Relaxed structures from a DFT study of interstitial C near the interface of Al2O3 on 4H-SiC(0001)

They can include metastable forms and reference structures, such as a clean host or a free molecule. Learned potentials proposed many of the starting structures, and made any amorphous part.

A periodic cell (Al50C76H4O81Si75, charge -1, net moment 1 μB), relaxed in r2SCAN:
286
Lattice="11.0974 0 0 -0.4268 11.0892 0 0.2194 0.2714 24.2736" pbc="T T T"
C 8.173 0.746 0.125
C 2.277 2.304 0.209
C 10.325 3.049 0.182
C 7.305 3.709 0.223
C 4.304 4.465 0.236
C 6.488 6.644 0.23
C 0.419 8.168 0.23
C 5.186 1.472 0.293
C 3.436 7.506 0.271
C 8.647 8.864 0.303
C 5.578 9.582 0.287
C 2.602 10.325 0.26
C -0.371 11.083 0.275
C 1.294 5.201 0.382
C 9.456 5.941 0.439
Si 0.496 1.79 0.738
Si 6.483 0.223 0.826
Si 3.47 0.95 0.837
Si 8.605 2.48 0.773
Si 5.601 3.232 0.842
Si 4.744 6.197 0.791
Si 7.724 5.417 0.903
Si 1.706 6.986 0.853
Si 6.883 8.371 0.856
Si 0.919 9.848 0.907
Si 8.999 10.634 0.87
Si 2.644 4.001 0.968
Si 10.708 4.699 1.05
Si 9.906 7.662 1.008
Si 3.89 9.178 0.979
C 6.467 0.267 2.745
C 0.504 1.756 2.696
C 8.602 2.486 2.716
C 4.737 6.206 2.73
C 3.467 1.014 2.751
C 5.6 3.232 2.751
C 2.615 3.98 2.823
C 7.727 5.437 2.796
C 1.755 6.933 2.776
C 6.901 8.397 2.766
C 3.895 9.156 2.843
C 0.905 9.877 2.802
C 9.012 10.625 2.769
C 10.716 4.701 2.88
C 9.878 7.666 2.864
Si 1.764 0.52 3.381
Si 9.88 1.267 3.362
Si 6.892 1.995 3.364
Si 3.904 2.732 3.398
Si 0.911 3.459 3.425
Si 8.993 4.198 3.426
Si 6.011 4.962 3.389
Si 3.045 5.719 3.406
Si 8.159 7.167 3.428
Si 5.183 7.916 3.403
Si 2.185 8.655 3.433
Si 10.297 9.404 3.428
Si 7.309 10.129 3.397
Si 4.329 10.883 3.407
Si 0.065 6.441 3.459
C 1.759 0.528 5.291
C 9.875 1.273 5.281
C 6.884 2.003 5.279
C 3.899 2.742 5.3
C 0.909 3.473 5.316
C 9.004 4.216 5.319
C 6.017 4.967 5.294
C 3.042 5.709 5.309
C 0.059 6.44 5.341
C 8.157 7.178 5.322
C 5.177 7.918 5.308
C 2.184 8.654 5.327
C 10.293 9.407 5.319
C 7.306 10.134 5.299
C 4.321 10.884 5.305
Si 6.455 0.28 5.918
Si 3.464 1.022 5.921
Si 0.481 1.752 5.927
Si 8.583 2.493 5.922
Si 5.608 3.24 5.914
Si 2.619 3.977 5.924
Si 10.72 4.709 5.938
Si 7.726 5.455 5.932
Si 4.748 6.199 5.935
Si 9.867 7.68 5.938
Si 6.878 8.413 5.939
Si 3.896 9.155 5.933
Si 0.907 9.893 5.932
Si 9.012 10.639 5.921
Si 1.764 6.933 5.952
C 6.445 0.28 7.809
C 3.462 1.026 7.812
C 0.48 1.756 7.819
C 8.573 2.499 7.819
C 5.608 3.25 7.809
C 2.615 3.982 7.819
C 10.719 4.715 7.827
C 7.734 5.466 7.818
C 4.748 6.204 7.829
C 1.762 6.931 7.84
C 9.867 7.688 7.819
C 6.874 8.419 7.83
C 3.89 9.16 7.833
C 0.909 9.889 7.824
C 9.009 10.644 7.812
Si 8.142 0.772 8.445
Si 5.174 1.524 8.429
Si 2.19 2.259 8.447
Si 10.284 2.984 8.44
Si 4.325 4.477 8.446
Si 10.724 11.116 8.444
Si 7.309 3.757 8.461
Si 1.331 5.205 8.461
Si 9.441 5.968 8.452
Si 6.46 6.691 8.47
Si 3.467 7.435 8.468
Si 0.476 8.161 8.46
Si 8.581 8.918 8.453
Si 5.596 9.649 8.473
Si 2.608 10.397 8.46
C 8.12 0.771 10.342
C 5.17 1.542 10.302
C 10.269 2.977 10.325
C 4.321 4.477 10.345
C 9.455 5.99 10.327
C 8.575 8.93 10.334
C 10.726 11.106 10.333
C 2.193 2.27 10.36
C 7.315 3.783 10.384
C 1.326 5.195 10.368
C 6.465 6.692 10.361
C 3.456 7.435 10.371
C 0.482 8.151 10.36
C 5.584 9.651 10.386
C 2.604 10.411 10.37
Si 0.472 1.753 10.912
Si 8.552 2.491 10.905
Si 5.609 3.256 10.94
Si 8.997 10.649 10.932
Si 6.405 0.296 10.987
Si 3.482 1.056 10.961
Si 2.617 3.993 10.955
Si 10.69 4.718 10.951
Si 7.786 5.528 11.048
Si 4.76 6.206 10.961
Si 1.751 6.908 10.978
Si 9.856 7.713 10.978
Si 6.874 8.417 11.01
Si 3.875 9.161 10.979
Si 0.902 9.87 10.969
H 0.497 1.718 12.389
O 10.588 4.671 12.537
H 4.724 6.173 12.454
O 6.188 0.39 12.621
O 3.614 1.148 12.636
O 8.431 2.427 12.565
O 5.579 3.189 12.612
O 2.745 4.02 12.636
O 1.834 6.862 12.646
O 9.748 7.896 12.634
O 6.913 8.29 12.609
O 3.752 9.269 12.631
O 0.875 9.664 12.62
O 9.081 10.746 12.566
O 8.019 5.691 12.683
Al 4.258 10.855 13.495
Al 3.952 2.898 13.589
Al 8.12 7.46 13.579
Al 6.89 2.348 13.736
Al 9.327 4.173 13.665
Al 2.006 8.508 13.7
Al 10.204 9.435 13.727
Al 9.57 1.075 13.763
Al 2.543 5.471 13.921
O 10.305 2.672 14.16
O 10.53 11.155 14.404
O 7.962 1.043 14.62
O 5.079 1.936 14.648
O 7.714 3.783 14.57
O 8.718 8.932 14.638
O 2.704 10.203 14.602
O 3.887 4.421 14.733
O 2.887 7.144 14.727
O 2.054 1.81 14.84
O 0.471 8.677 14.817
Al 1.144 11.177 14.871
O 1.23 4.655 14.964
O 9.712 5.333 15.041
Al 0.693 2.902 15.06
O 5.194 10.425 15.084
O 7.556 6.876 15.23
Al 7.806 5.177 15.69
Al 6.655 11.215 15.793
Al 0.091 5.616 15.943
Al 3.871 9.688 16.064
Al 8.148 8.421 16.246
Al 4.695 1.515 16.308
Al 4.386 4.482 16.426
Al 2.943 7.27 16.477
O 10.988 2.463 16.642
O 6.182 4.446 16.645
O 0.631 10.712 16.595
Al 0.428 8.689 16.67
O 1.075 6.897 16.773
O 4.604 8.085 16.801
O 6.366 1.449 16.866
O 2.363 8.956 16.872
O 7.335 10.05 16.926
O 3.521 11.187 16.991
O 9.73 8.489 17.144
O 4.024 2.889 17.205
O 3.287 5.677 17.245
O 8.699 5.006 17.276
Al 0.245 0.974 17.518
Al 6.884 3.036 17.577
O 0.141 4.853 17.604
Al 9.937 3.604 17.676
O 7.318 7.459 17.727
Al 2.009 10.603 17.846
O 8.52 2.539 17.922
O 1.865 1.239 18.227
Al 1.703 5.544 18.246
Al 5.645 7.763 18.216
Al 8.607 6.406 18.357
O 10.109 0.243 18.536
O 0.569 9.1 18.633
Al 3.136 2.376 18.676
Al 7.083 10.35 18.715
O 2.212 3.919 18.98
Al 9.9 8.981 18.998
O 5.582 9.439 18.976
O 6.282 3.509 19.236
O 10.456 2.81 19.28
Al 9.12 1.505 19.364
O 9.804 7.184 19.382
O 2.643 10.182 19.392
O 7.311 0.875 19.525
O 5.431 6.41 19.489
O 8.215 9.372 19.61
O 1.604 6.618 19.708
O 4.356 1.584 19.821
O 8.187 5.426 19.767
Al 0.857 3.314 19.922
Al 1.805 8.537 19.861
Al 6.517 5.098 19.977
Al 4.196 9.811 19.983
O 3.587 8.137 20.066
Al 6.041 2.141 20.35
O 1.914 2.093 20.636
Al 9.422 6.262 20.926
C 1.559 0.792 21.045
Al 4.416 6.947 20.954
O 10.183 9.502 21.018
O 0.541 4.45 21.147
O 9.495 1.049 21.174
Al 8.417 9.127 21.431
Al 3.507 1.942 21.54
Al 1.44 6.005 21.459
Al 10.518 11.197 21.487
O 4.812 3.129 21.597
O 3.363 5.684 21.647
O 8.203 7.354 21.615
O 1.538 8.906 21.638
O 4.365 10.297 21.669
O 2.632 0.411 21.828
O 7.257 2.33 21.766
O 6.477 5.162 21.8
O 10.928 6.891 21.794
O 5.695 7.843 21.822
O 7.131 10.279 21.998
O 9.202 4.709 22.056
Al 8.165 0.866 22.387
Al 7.639 3.937 22.538
Al -0.047 8.57 22.548
Al 6.864 6.774 22.568
Al 5.595 9.473 22.642
Al 2.76 9.857 22.634
Al 4.022 4.324 22.668
Al 10.809 4.295 22.741
O 2.834 2.885 23.032
O 3.638 8.264 23.148
O -0.181 11.012 23.149
O 1.224 5.281 23.223
O 9.232 8.991 23.156
H 5.436 1.753 23.47
H 9.721 6.3 23.627

A periodic cell (Al50C76H4O81Si75, charge -1, net moment 1 μB), relaxed in r2SCAN:
286
Lattice="11.0974 0 0 -0.4268 11.0892 0 0.2194 0.2714 24.2736" pbc="T T T"
C 8.223 0.734 0.12
C 0.161 0.006 0.235
C 2.324 2.282 0.171
C 10.357 3.045 0.192
C 7.338 3.692 0.235
C 4.333 4.434 0.186
C 6.52 6.623 0.236
C 0.456 8.152 0.218
C 5.224 1.448 0.276
C 3.455 7.447 0.295
C 8.696 8.863 0.272
C 5.62 9.558 0.275
C 2.654 10.27 0.299
C 1.321 5.191 0.398
C 9.485 5.928 0.439
Si 0.55 1.803 0.719
Si 6.521 0.205 0.813
Si 3.508 0.92 0.821
Si 8.641 2.471 0.777
Si 5.623 3.213 0.826
Si 4.771 6.158 0.782
Si 6.924 8.352 0.838
Si 9.064 10.63 0.822
Si 2.683 3.983 0.937
Si 7.753 5.401 0.905
Si 1.732 6.963 0.888
Si 0.973 9.82 0.909
Si 9.944 7.651 0.993
Si 3.937 9.131 0.98
Si 10.738 4.692 1.062
C 6.497 0.256 2.733
C 3.496 1.001 2.742
C 0.536 1.749 2.682
C 8.628 2.477 2.718
C 5.623 3.22 2.742
C 4.763 6.187 2.727
C 9.06 10.621 2.735
C 2.642 3.969 2.806
C 7.752 5.427 2.799
C 1.771 6.924 2.799
C 6.936 8.387 2.754
C 3.93 9.133 2.845
C 0.93 9.867 2.801
C 10.737 4.694 2.89
C 9.901 7.659 2.854
Si 1.792 0.512 3.373
Si 9.911 1.261 3.351
Si 6.915 1.986 3.356
Si 3.926 2.722 3.389
Si 0.939 3.454 3.418
Si 9.015 4.19 3.429
Si 6.034 4.949 3.386
Si 3.068 5.706 3.404
Si 8.185 7.157 3.425
Si 5.215 7.899 3.399
Si 2.213 8.645 3.437
Si 10.324 9.395 3.422
Si 7.345 10.122 3.375
Si 4.357 10.869 3.397
Si 0.083 6.435 3.468
C 1.776 0.526 5.286
C 9.893 1.27 5.273
C 6.899 2 5.275
C 3.914 2.739 5.295
C 0.926 3.471 5.312
C 9.019 4.213 5.322
C 6.033 4.963 5.295
C 3.058 5.705 5.31
C 0.071 6.439 5.349
C 8.174 7.175 5.322
C 5.198 7.912 5.308
C 2.202 8.653 5.331
C 10.31 9.404 5.316
C 7.329 10.133 5.285
C 4.339 10.88 5.3
Si 6.472 0.277 5.911
Si 3.48 1.019 5.916
Si 0.497 1.75 5.921
Si 8.597 2.49 5.919
Si 5.621 3.237 5.911
Si 2.634 3.975 5.923
Si 10.734 4.707 5.938
Si 7.739 5.453 5.932
Si 4.763 6.196 5.936
Si 9.881 7.679 5.941
Si 6.896 8.413 5.936
Si 3.915 9.152 5.932
Si 0.922 9.892 5.93
Si 9.029 10.638 5.916
Si 1.78 6.932 5.954
C 6.453 0.284 7.806
C 3.468 1.03 7.809
C 0.485 1.761 7.816
C 8.579 2.503 7.818
C 5.612 3.254 7.808
C 2.62 3.987 7.82
C 10.725 4.72 7.829
C 7.74 5.47 7.821
C 4.753 6.209 7.833
C 1.77 6.937 7.846
C 9.873 7.693 7.823
C 6.881 8.426 7.832
C 3.9 9.165 7.837
C 0.915 9.894 7.824
C 9.016 10.648 7.81
Si 8.147 0.776 8.442
Si 5.178 1.529 8.426
Si 2.193 2.264 8.443
Si 10.289 2.99 8.437
Si 4.328 4.482 8.447
Si 10.729 11.123 8.443
Si 7.311 3.761 8.461
Si 1.333 5.212 8.464
Si 9.445 5.973 8.455
Si 6.464 6.697 8.47
Si 3.473 7.443 8.475
Si 0.481 8.168 8.465
Si 8.587 8.924 8.455
Si 5.602 9.658 8.48
Si 2.614 10.402 8.46
C 8.118 0.781 10.341
C 5.164 1.553 10.301
C 10.266 2.99 10.324
C 4.313 4.49 10.347
C 9.449 6.001 10.333
C 8.573 8.941 10.338
C 10.723 11.119 10.336
C 2.185 2.283 10.357
C 7.305 3.791 10.39
C 1.317 5.21 10.374
C 6.461 6.704 10.363
C 3.456 7.453 10.386
C 0.479 8.166 10.369
C 5.583 9.67 10.403
C 2.601 10.423 10.368
Si 0.465 1.767 10.911
Si 8.55 2.501 10.898
Si 5.592 3.267 10.947
Si 8.994 10.659 10.934
Si 6.403 0.321 10.995
Si 3.471 1.068 10.956
Si 2.606 4.007 10.955
Si 10.679 4.728 10.962
Si 7.777 5.537 11.046
Si 4.756 6.218 10.966
Si 1.747 6.923 10.984
Si 9.851 7.724 10.988
Si 6.872 8.428 11.014
Si 3.872 9.184 11
Si 0.9 9.887 10.972
H 0.477 1.74 12.392
O 10.547 4.673 12.548
H 4.725 6.179 12.46
O 6.188 0.471 12.637
O 3.581 1.171 12.629
O 8.425 2.43 12.559
O 5.534 3.192 12.621
O 2.709 4.041 12.635
O 9.736 7.909 12.645
O 6.907 8.299 12.612
O 0.875 9.704 12.628
O 9.071 10.755 12.572
O 7.999 5.688 12.688
O 1.821 6.886 12.654
O 3.74 9.322 12.653
Al 4.245 10.938 13.541
Al 3.889 2.907 13.602
Al 9.238 4.203 13.65
Al 8.097 7.47 13.601
Al 6.849 2.306 13.695
Al 2.016 8.561 13.701
Al 10.169 9.454 13.739
Al 9.543 1.109 13.76
Al 2.503 5.516 13.92
O 10.24 2.716 14.202
O 10.492 11.182 14.421
O 7.621 3.774 14.537
O 7.946 1.054 14.617
O 2.703 10.27 14.63
O 4.98 1.893 14.658
O 3.803 4.433 14.742
O 2.885 7.201 14.726
O 8.701 8.915 14.663
O 1.988 1.857 14.825
O 0.461 8.721 14.818
O 1.14 4.737 14.943
Al 1.115 11.21 14.85
O 9.559 5.397 15.026
Al 0.646 2.971 15.052
O 5.225 10.438 15.091
O 7.445 6.906 15.239
Al 7.631 5.181 15.638
Al 7.077 0.183 15.83
Al -0.036 5.732 15.848
Al 3.909 9.726 16.079
Al 8.08 8.419 16.271
Al 4.709 1.6 16.378
Al 4.296 4.558 16.433
Al 2.951 7.333 16.478
O 6.063 4.484 16.59
O 0.595 10.724 16.604
O 11.005 2.53 16.677
O 1.047 6.955 16.727
Al 0.406 8.739 16.676
O 4.596 8.146 16.843
O 6.393 1.563 16.855
O 2.358 9.019 16.883
O 7.358 10.105 16.955
O 3.595 11.22 17.026
O 9.693 8.462 17.124
O 3.224 5.753 17.239
O 3.97 2.963 17.252
O 8.393 4.818 17.287
Al 0.293 1.03 17.492
O 10.922 5.08 17.501
Al 6.991 3.176 17.555
Al 9.917 3.632 17.686
O 7.229 7.462 17.78
Al 2.065 10.668 17.805
O 8.588 2.449 17.892
O 1.904 1.284 18.1
Al 1.462 5.726 18.151
Al 5.536 7.833 18.349
Al 8.404 6.255 18.372
Al 2.84 2.659 18.557
O 0.508 9.001 18.623
O 1.813 4.073 18.652
Al 7.074 10.361 18.745
O 10.439 0.416 18.869
Al 9.878 8.699 18.968
O 5.548 9.55 19.039
O 6.258 3.433 19.224
O 9.717 6.975 19.322
Al 9.116 1.64 19.433
O 10.418 2.975 19.363
O 2.489 10.265 19.43
O 7.435 0.881 19.528
O 5.37 6.412 19.569
O 8.268 9.371 19.554
O 1.572 6.678 19.695
O 8.044 5.346 19.824
Al 1.838 8.562 19.834
Al 0.903 3.344 19.99
O 3.63 8.266 19.991
Al 4.148 10.189 20.02
Al 6.362 5.02 20.051
O 4.722 0.974 20.172
O 2.399 2.452 20.282
Al 6.124 2.043 20.391
Al 10.5 11.147 20.626
Al 9.367 6.191 20.938
O 10.207 9.404 20.906
Al 4.334 7.065 21.005
O 9.541 1.03 21.153
O 0.59 4.466 21.202
Al 3.511 1.784 21.442
Al 8.452 9.123 21.41
O 4.807 3.074 21.472
Al 1.445 6.045 21.462
O 3.349 5.684 21.606
O 8.19 7.354 21.614
O 1.554 8.848 21.624
O 7.335 2.32 21.78
O 10.885 6.875 21.768
O 4.281 10.179 21.808
O 6.444 5.126 21.869
O 5.681 7.86 21.879
O 2.509 0.383 22.049
C 1.163 0.562 21.971
O 7.172 10.293 21.959
O 9.216 4.687 22.063
Al 8.269 0.86 22.387
Al -0.031 8.558 22.497
Al 7.654 3.924 22.556
Al 4.033 4.264 22.577
Al 6.843 6.761 22.572
Al 5.667 9.513 22.622
Al 2.766 9.732 22.706
Al 10.836 4.309 22.764
O 2.863 2.846 22.995
O 0.016 11.026 23.007
O 9.302 9.062 23.11
O 1.223 5.328 23.247
O 3.499 8.082 23.16
H 5.458 1.734 23.452
H 9.748 6.284 23.627

A periodic cell (Al50C76H4O81Si75), relaxed in r2SCAN:
286
Lattice="11.0974 0 0 -0.4268 11.0892 0 0.2194 0.2714 24.2736" pbc="T T T"
C 8.173 0.756 0.119
C 2.284 2.306 0.218
C 10.326 3.06 0.191
C 7.307 3.717 0.219
C 4.311 4.471 0.244
C 6.488 6.651 0.232
C 0.424 8.174 0.209
C 2.604 10.327 0.235
C 0.061 0.045 0.274
C 5.189 1.478 0.291
C 3.44 7.497 0.286
C 8.661 8.889 0.288
C 5.578 9.589 0.273
C 1.298 5.204 0.38
C 9.457 5.951 0.432
Si 6.484 0.23 0.826
Si 3.477 0.954 0.839
Si 0.497 1.821 0.778
Si 8.607 2.49 0.778
Si 5.607 3.236 0.85
Si 4.751 6.2 0.808
Si 6.89 8.382 0.843
Si 7.726 5.424 0.905
Si 1.708 6.987 0.861
Si 0.914 9.863 0.886
Si 9.001 10.655 0.868
Si 2.65 4.01 0.973
Si 9.908 7.673 1
Si 3.896 9.18 0.977
Si 10.709 4.711 1.053
C 6.471 0.274 2.74
C 3.471 1.019 2.746
C 0.511 1.777 2.712
C 8.605 2.496 2.715
C 4.743 6.213 2.734
C 5.605 3.239 2.751
C 2.619 3.989 2.824
C 7.73 5.446 2.793
C 1.755 6.942 2.773
C 6.909 8.409 2.753
C 3.898 9.165 2.834
C 0.905 9.89 2.782
C 9.022 10.641 2.761
C 10.719 4.713 2.881
C 9.881 7.678 2.853
Si 1.768 0.531 3.382
Si 9.884 1.281 3.368
Si 6.897 2.003 3.367
Si 3.908 2.74 3.4
Si 0.916 3.477 3.436
Si 8.997 4.208 3.429
Si 6.017 4.969 3.394
Si 3.049 5.729 3.409
Si 8.162 7.176 3.425
Si 5.189 7.926 3.401
Si 2.186 8.666 3.427
Si 10.301 9.415 3.424
Si 7.316 10.14 3.393
Si 4.335 10.891 3.407
Si 0.065 6.452 3.461
C 1.763 0.536 5.288
C 9.879 1.283 5.28
C 6.888 2.011 5.277
C 3.902 2.75 5.298
C 0.914 3.485 5.32
C 9.008 4.225 5.317
C 6.022 4.975 5.294
C 3.046 5.719 5.308
C 0.061 6.451 5.339
C 8.162 7.188 5.316
C 5.183 7.928 5.303
C 2.187 8.665 5.319
C 10.298 9.417 5.313
C 7.312 10.143 5.293
C 4.326 10.893 5.301
Si 6.46 0.288 5.917
Si 3.469 1.029 5.921
Si 0.486 1.762 5.927
Si 8.587 2.502 5.923
Si 5.612 3.248 5.914
Si 2.624 3.987 5.926
Si 10.723 4.72 5.94
Si 7.73 5.465 5.932
Si 4.753 6.209 5.934
Si 9.87 7.69 5.938
Si 6.883 8.423 5.937
Si 3.9 9.164 5.931
Si 0.91 9.902 5.931
Si 9.017 10.648 5.92
Si 1.767 6.943 5.951
C 6.45 0.287 7.806
C 3.466 1.033 7.809
C 0.485 1.764 7.817
C 8.579 2.507 7.817
C 5.613 3.258 7.807
C 2.62 3.99 7.818
C 10.722 4.724 7.827
C 7.739 5.475 7.816
C 4.752 6.213 7.826
C 1.766 6.94 7.838
C 9.871 7.696 7.817
C 6.878 8.428 7.827
C 3.894 9.168 7.831
C 0.913 9.897 7.821
C 9.014 10.651 7.81
Si 8.147 0.779 8.443
Si 5.178 1.531 8.426
Si 2.195 2.266 8.444
Si 10.29 2.992 8.438
Si 4.33 4.486 8.442
Si 10.728 11.124 8.443
Si 7.316 3.765 8.458
Si 1.334 5.214 8.459
Si 9.445 5.976 8.452
Si 6.464 6.699 8.468
Si 3.471 7.443 8.466
Si 0.48 8.17 8.46
Si 8.585 8.926 8.452
Si 5.6 9.658 8.472
Si 2.612 10.405 8.459
C 8.125 0.778 10.342
C 5.176 1.549 10.299
C 10.276 2.984 10.324
C 4.326 4.485 10.339
C 9.459 5.996 10.328
C 8.578 8.936 10.334
C 10.731 11.113 10.333
C 2.197 2.277 10.356
C 7.323 3.791 10.379
C 1.33 5.203 10.366
C 6.469 6.699 10.36
C 3.46 7.443 10.37
C 0.486 8.159 10.361
C 5.588 9.659 10.386
C 2.607 10.419 10.37
Si 0.477 1.76 10.91
Si 8.559 2.498 10.901
Si 5.618 3.265 10.925
Si 2.621 4 10.945
Si 9.002 10.655 10.929
Si 6.411 0.304 10.985
Si 3.486 1.064 10.958
Si 10.694 4.723 10.952
Si 7.79 5.535 11.046
Si 4.764 6.214 10.959
Si 1.755 6.915 10.974
Si 9.86 7.718 10.977
Si 6.876 8.423 11.009
Si 3.879 9.168 10.978
Si 0.906 9.877 10.97
H 0.504 1.723 12.389
O 10.591 4.669 12.54
H 4.726 6.179 12.452
O 6.195 0.403 12.624
O 3.618 1.159 12.636
O 8.443 2.434 12.564
O 5.596 3.202 12.598
O 2.75 4.024 12.628
O 1.837 6.865 12.644
O 9.751 7.899 12.634
O 6.913 8.296 12.609
O 3.753 9.279 12.633
O 0.877 9.671 12.626
O 9.09 10.746 12.566
O 8.018 5.695 12.684
Al 4.256 10.865 13.486
Al 3.987 2.925 13.556
Al 8.119 7.456 13.57
Al 6.896 2.337 13.721
Al 9.332 4.152 13.659
Al 2.006 8.506 13.696
Al 10.196 9.434 13.722
Al 9.574 1.067 13.765
Al 2.54 5.472 13.908
O 10.311 2.66 14.167
O 10.518 11.143 14.426
O 7.966 1.038 14.621
O 5.092 1.952 14.627
O 7.717 3.771 14.57
O 8.713 8.931 14.637
O 2.701 10.191 14.616
O 3.9 4.437 14.71
O 2.875 7.139 14.733
O 0.471 8.684 14.823
O 2.048 1.777 14.881
Al 1.133 11.152 14.877
O 1.241 4.636 14.969
Al 0.7 2.882 15.062
O 9.717 5.307 15.053
O 5.169 10.459 15.107
O 7.567 6.868 15.23
Al 7.82 5.167 15.678
Al 6.66 11.214 15.795
Al 0.099 5.59 15.946
Al 3.85 9.687 16.07
Al 8.145 8.41 16.236
Al 4.689 1.481 16.262
Al 4.394 4.481 16.395
Al 2.933 7.253 16.48
O 6.179 4.446 16.641
O 0.634 10.708 16.618
O 10.988 2.448 16.653
Al 0.422 8.67 16.665
O 1.066 6.88 16.779
O 4.592 8.073 16.796
O 6.347 1.438 16.864
O 2.356 8.943 16.898
O 7.324 10.039 16.93
O 3.491 11.192 17.018
O 4.016 2.875 17.145
O 9.725 8.481 17.144
O 8.697 4.988 17.282
O 3.279 5.649 17.251
Al 0.23 0.956 17.519
Al 6.871 3.027 17.555
O 0.154 4.818 17.617
Al 9.921 3.587 17.665
O 7.313 7.449 17.724
O 8.503 2.513 17.904
Al 1.99 10.576 17.869
Al 5.638 7.743 18.199
O 1.821 1.222 18.332
Al 1.709 5.507 18.251
Al 8.591 6.388 18.355
O 10.103 0.226 18.548
Al 3.148 2.362 18.587
O 0.56 9.082 18.644
Al 7.059 10.328 18.712
O 2.215 3.848 19.02
Al 9.884 8.955 18.981
O 5.561 9.415 18.977
O 6.262 3.496 19.221
Al 9.091 1.487 19.349
O 10.407 2.802 19.286
O 9.789 7.164 19.382
O 2.614 10.179 19.432
O 7.274 0.859 19.522
O 5.417 6.4 19.483
O 8.2 9.358 19.61
O 1.603 6.578 19.711
O 4.276 1.628 19.839
O 8.161 5.426 19.775
Al 0.815 3.275 19.908
Al 1.786 8.497 19.861
Al 6.494 5.083 19.972
Al 4.177 9.77 19.985
O 3.562 8.111 20.078
Al 6.037 2.14 20.344
O 1.748 2.037 20.835
Al 9.407 6.24 20.924
Al 4.422 6.934 20.956
O 10.187 9.448 20.992
C 1.557 0.789 21.208
O 9.483 1.01 21.152
O 0.558 4.402 21.154
Al 8.406 9.113 21.421
Al 3.524 1.984 21.537
Al 1.46 5.949 21.455
Al 10.45 11.111 21.499
O 4.845 3.131 21.606
O 3.377 5.656 21.637
O 1.525 8.9 21.64
O 7.268 2.331 21.748
O 8.228 7.35 21.668
O 4.335 10.276 21.671
O 2.628 0.389 21.788
O 6.465 5.164 21.8
O 10.937 6.84 21.776
O 5.702 7.852 21.808
O 9.206 4.695 22.046
O 7.13 10.279 21.985
Al 8.162 0.87 22.389
Al 7.639 3.936 22.537
Al -0.038 8.48 22.535
Al 6.854 6.771 22.577
Al 5.612 9.485 22.63
Al 4.059 4.331 22.682
Al 10.81 4.289 22.748
Al 2.779 9.757 22.663
O 2.865 2.869 23.033
O 3.627 8.199 23.145
O 9.29 9.102 23.133
O -0.143 11.29 23.116
O 1.235 5.27 23.221
H 5.443 1.757 23.468
H 9.712 6.291 23.619
